Simulation summary

compound & space group & theory & calculated electronic band gap [eV] \\
\hline
La-Ni-Zn compound LaNi4Zn & P-6m2 & r2SCAN & 0.0 \\